r²SCAN+rVV10 gives PCl3/m-HfO2(-111) (clean surface) (coverage 0.76 per nm², intact) (remark: at best metastable, as a reacted form is lower in r2SCAN+rVV10) a total Bader charge summed over the adsorbate atoms, net of nuclear charge of 0.01 e and a vacuum level shift ΔE_vac due to adsorption of 1.26 eV. rev-vdW-DF2 gives H2 adsorbed on a Ru(0001) slab already carrying 1.9 Me-amd per nm² (1.59 nm² cell, Me-amd: N,N'-dimethylacetamidinate) a q_Bader(ads) of -0.12 e, a work function change upon adsorption, ΔΦ of -0.03 eV and a wavenumber of the stiffest harmonic adsorbate mode of 1976 1/cm. rev-vdW-DF2 gives SiHCl2 adsorbed on Si-terminated tetragonal MoSi2(112) precovered with 6.5 Br per nm² (1.24 nm² cell) (remark: the surface itself rearranges; the layer rearranges into a higher form than its reference, and a lower one may exist; the layer has a lower arrangement that the search missed) a q_Bader(ads) of -0.47 e, a work function change upon adsorption, ΔΦ of -0.25 eV and a wavenumber of the stiffest harmonic adsorbate mode of 1450 1/cm. rev-vdW-DF2 gives CH2CCH adsorbed on Al-terminated NiAl(100) a q_Bader(ads) of -2.30 e, a ΔΦ upon adsorption (1 adsorbate per 1.0 nm²) of -0.12 eV and a wavenumber of the stiffest harmonic adsorbate mode of 3050 1/cm. rev-vdW-DF2 gives TaF5 adsorbed on Al-terminated Al3Ta(110) precovered with 2.9 C2H5 per nm² (1.4 nm² cell) a q_Bader(ads) of -2.30 e, a work function change upon adsorption, ΔΦ of 0.14 eV and a wavenumber of the stiffest harmonic adsorbate mode of 575 1/cm. rev-vdW-DF2 gives MoI4 adsorbed on Mo(110) precovered with 10.7 O per nm² (1.12 nm² cell) (remark: the layer rearranges into a higher form than its reference, and a lower one may exist; it may split as it lands; the layer has a lower arrangement that the search missed) a q_Bader(ads) of -0.13 e, a work function change upon adsorption, ΔΦ of -0.43 eV and a wavenumber of the stiffest harmonic adsorbate mode of 230 1/cm. r²SCAN+rVV10 gives Mo(CO)6 adsorbed on fluorinated bixbyite In2O3(111) with 3.4 bridging F per nm² (coverage 0.56 per nm², intact) a total Bader charge summed over the adsorbate atoms, net of nuclear charge of -0.01 e and a vacuum level shift ΔE_vac due to adsorption of -0.37 eV. r²SCAN+rVV10 predicts that PH3 adsorbed on fluorinated hexagonal La2O3(0001), with 15.0 F per nm² (coverage 0.83 per nm², intact) (remark: one of several forms of this termination; the surface is metastable, as it has a lower form) has a total Bader charge summed over the adsorbate atoms, net of nuclear charge of 0.07 e and a vacuum level shift ΔE_vac due to adsorption of -0.57 eV. r²SCAN+rVV10 gives aniline adsorbed on hydroxylated MgO(111), with 13.1 bridging OH per nm² (coverage 1.09 per nm², intact) a total Bader charge summed over the adsorbate atoms, net of nuclear charge of 0.00 e and a vacuum level shift ΔE_vac due to adsorption of 0.77 eV. rev-vdW-DF2 predicts that Hf(NH2)Br4(ads) on HfN(100) with Hf/N termination has a q_Bader(ads) of -1.09 e, a ΔΦ upon adsorption (1 adsorbate per 1.03 nm²) of 1.74 eV and a wavenumber of the stiffest harmonic adsorbate mode of 3411 1/cm. rev-vdW-DF2 predicts that SiCl4 adsorbed on the CO-precovered (6.9 nm⁻²), Ni/Si-terminated NiSi(111) surface (1.16 nm² cell) (remark: the surface itself rearranges) has a q_Bader(ads) of 0.02 e, a work function change upon adsorption, ΔΦ of -0.23 eV and a wavenumber of the stiffest harmonic adsorbate mode of 602 1/cm. rev-vdW-DF2 gives Ir(hfac)(CO)2 adsorbed on Ir(211) precovered with 7.7 CO per nm² (1.82 nm² cell, hfac: hexafluoroacetylacetonate) (remark: it may split as it lands) a q_Bader(ads) of -0.66 e, a work function change upon adsorption, ΔΦ of 0.05 eV and a wavenumber of the stiffest harmonic adsorbate mode of 3065 1/cm. rev-vdW-DF2 predicts that BH adsorbed on Pt(111) has a q_Bader(ads) of 0.50 e, a ΔΦ upon adsorption (1 adsorbate per 1.29 nm²) of -0.04 eV and a wavenumber of the stiffest harmonic adsorbate mode of 2540 1/cm. rev-vdW-DF2 predicts that RhCl3 adsorbed on Rh(111) already carrying 6.0 Cl adatoms per square nanometre (1.01 nm² cell) (remark: an adsorbed state may be short-lived) has a q_Bader(ads) of -0.46 e, a work function change upon adsorption, ΔΦ of 0.62 eV and a wavenumber of the stiffest harmonic adsorbate mode of 347 1/cm. rev-vdW-DF2 predicts that Cu(dmap)2 adsorbed on Al-terminated θ-CuAl2(001) precovered with 2.7 C2H5 per nm² (1.83 nm² cell, dmap: 1-dimethylamino-2-propoxide) (remark: the surface itself rearranges; an adsorbed state may be short-lived) has a q_Bader(ads) of -2.33 e, a work function change upon adsorption, ΔΦ of -1.28 eV and a wavenumber of the stiffest harmonic adsorbate mode of 3059 1/cm. r²SCAN+rVV10 gives CH4 adsorbed on a free monolayer of MoSe2 (coverage 0.66 per nm², intact) a total Bader charge summed over the adsorbate atoms, net of nuclear charge of -0.01 e and a vacuum level shift ΔE_vac due to adsorption of -0.02 eV. r²SCAN+rVV10 gives HfCp(NMe2)3 adsorbed on fluorinated bixbyite Y2O3(111), with 3.1 bridging F per nm² (coverage 0.52 per nm², intact) a total Bader charge summed over the adsorbate atoms, net of nuclear charge of -0.02 e and a vacuum level shift ΔE_vac due to adsorption of -0.51 eV. rev-vdW-DF2 predicts that CHC on Al-terminated Ni2Al3(10-11) has a q_Bader(ads) of -2.50 e, a ΔΦ upon adsorption (1 adsorbate per 1.21 nm²) of 0.05 eV and a wavenumber of the stiffest harmonic adsorbate mode of 2940 1/cm. r²SCAN+rVV10 gives WF6 on fluorinated m-ZrO2(001) (7.5 bridging F/nm²) (coverage 0.93 per nm², intact) a total Bader charge summed over the adsorbate atoms, net of nuclear charge of -0.30 e and a vacuum level shift ΔE_vac due to adsorption of 0.39 eV. rev-vdW-DF2 predicts that SiHCl2 adsorbed on Ni-terminated δ-Ni2Si(100) (axes b < a < c) precovered with 2.9 CH2CHCH2 per nm² (1.05 nm² cell) has a q_Bader(ads) of -0.16 e, a work function change upon adsorption, ΔΦ of 0.53 eV and a wavenumber of the stiffest harmonic adsorbate mode of 2101 1/cm. rev-vdW-DF2 gives CH3 adsorbed on Ru/Si-terminated CsCl-type RuSi(110) precovered with 16.5 Ru per nm² (0.97 nm² cell) (remark: the program warned about an electronic state) a q_Bader(ads) of -0.21 e, a work function change upon adsorption, ΔΦ of -0.38 eV and a wavenumber of the stiffest harmonic adsorbate mode of 2995 1/cm. rev-vdW-DF2 gives a SiH3SiHSiH3 surface species on the silicon termination of C54-TiSi2(111) with CH3 preadsorbed at an areal density of 10.3 nm⁻² (1.36 nm² cell) (remark: the surface itself rearranges; the layer has a lower arrangement that the search missed; may include a further rebuilding of the surface) a q_Bader(ads) of -0.32 e, a work function change upon adsorption, ΔΦ of 0.97 eV and a wavenumber of the stiffest harmonic adsorbate mode of 2123 1/cm. rev-vdW-DF2 gives SiH3CH3 on the Si-terminated (111) surface of CoSi2 precovered with 5.4 Co/nm² (1.12 nm² cell) (remark: an adsorbed state may be short-lived; it may split as it lands) a q_Bader(ads) of -0.04 e, a work function change upon adsorption, ΔΦ of -0.09 eV and a wavenumber of the stiffest harmonic adsorbate mode of 3024 1/cm. rev-vdW-DF2 predicts that SiHI2 on Si-terminated IrSi(011) (cell axes b < a < c) pre-covered with 19.1 Ir/nm² (1.57 nm² cell) (remark: the surface itself rearranges; an adsorbed state may be short-lived) has a q_Bader(ads) of 0.74 e, a work function change upon adsorption, ΔΦ of -0.62 eV and a wavenumber of the stiffest harmonic adsorbate mode of 2091 1/cm. rev-vdW-DF2 gives Ru(acac)2(CO)2 adsorbed on Al-terminated RuAl(100) precovered with 4.3 C2H5 per nm² (1.61 nm² cell, acac: acetylacetonate) a q_Bader(ads) of -2.66 e, a work function change upon adsorption, ΔΦ of 0.20 eV and a wavenumber of the stiffest harmonic adsorbate mode of 3089 1/cm. rev-vdW-DF2 predicts that SiH2I2 adsorbed on Si-terminated TaSi2(10-12) precovered with 7.9 CH3O per nm² (1.53 nm² cell) (remark: the surface itself rearranges; the layer rearranges into a lower form than its reference; an adsorbed state may be short-lived; it may split as it lands; the layer has a lower arrangement that the search missed; the search may have missed a lower arrangement of the layer; may include a further rebuilding of the surface) has a q_Bader(ads) of 0.03 e, a work function change upon adsorption, ΔΦ of -0.01 eV and a wavenumber of the stiffest harmonic adsorbate mode of 2190 1/cm. r²SCAN+rVV10 predicts that ZrCl4 adsorbed on TiN(111), with a full layer of F in the places of the next N (coverage 1.08 per nm², intact) (remark: an idealized termination; at best metastable, as a reacted form is lower in r2SCAN+rVV10) has a total Bader charge summed over the adsorbate atoms, net of nuclear charge of 0.03 e and an adsorption-induced work function change of 0.13 eV. rev-vdW-DF2 predicts that SiH3CH3 on the Si-terminated (111) surface of NiSi2 precovered with 15.6 Ni/nm² (1.15 nm² cell) has a q_Bader(ads) of -0.01 e, a work function change upon adsorption, ΔΦ of -0.32 eV and a wavenumber of the stiffest harmonic adsorbate mode of 3029 1/cm. rev-vdW-DF2 gives SiHCl3 adsorbed on the PF3-precovered (4.3 nm⁻²), Co/Si-terminated CoSi(100) surface (1.17 nm² cell) (remark: an adsorbed state may be short-lived) a q_Bader(ads) of 0.07 e, a work function change upon adsorption, ΔΦ of -0.35 eV and a wavenumber of the stiffest harmonic adsorbate mode of 2253 1/cm. rev-vdW-DF2 predicts that SiHI2 on Si-terminated PtSi(011) (cell axes b < a < c) pre-covered with 5.1 F/nm² (1.58 nm² cell) has a q_Bader(ads) of 0.39 e, a work function change upon adsorption, ΔΦ of -0.25 eV and a wavenumber of the stiffest harmonic adsorbate mode of 2177 1/cm.